Simulation summary

According to LAK, Heusler VNi2Al has a density of states within about 0.2 eV of the Fermi level of 0.822 states/eV per atom and a mean Fermi velocity of 2.568 10⁵ m/s.
At the HSE06 level, VTa2W3 (space group P4/mmm) (cell parameters taken from TiTa2W3) shows a density of states within about 0.2 eV of the Fermi level of 0.675 states/eV per atom.
According to TASK, Co4PtAl5 (space group P4/mmm) (+3.38% shear strain between [110] and [001]) has a density of states within about 0.2 eV of the Fermi level of 0.267 states/eV per atom.
According to r2SCAN, BaNi2P2 (space group I4/mmm) (at p = 1.5 GPa) has a density of states within about 0.2 eV of the Fermi level of 0.674 states/eV per atom.
According to optB88-vdW, SrAuCuSi2 (space group I-4m2) (under uniaxial strain of +1.6% in the [001] direction, other dimensions fixed) has a density of states within about 0.2 eV of the Fermi level of 0.318 states/eV per atom, an energy relative to the unstrained cell of 2.114 meV/atom and a uniaxial stress, positive in tension of 2.349 GPa.
According to r2SCAN, AgTi (space group P-6m2) has a density of states within about 0.2 eV of the Fermi level of 0.674 states/eV per atom, a Drude plasma energy (mean over directions) of 2.873 eV, a Drude plasma energy (in the basal plane) of 3.278 eV, a Drude plasma energy (along c) of 1.809 eV, a resistivity times mean free path, ρλ (mean over directions) of 20.59 10⁻¹⁶ Ω m² and a resistivity times mean free path, ρλ (in the basal plane) of 16.25 10⁻¹⁶ Ω m².
According to rev-vdW-DF2, RhP (space group Pnma) has a density of states within about 0.2 eV of the Fermi level of 0.507 states/eV per atom.
According to MS-B86bl, SrLaAg2Ga2 (space group P-3m1) has a density of states within about 0.2 eV of the Fermi level of 0.868 states/eV per atom.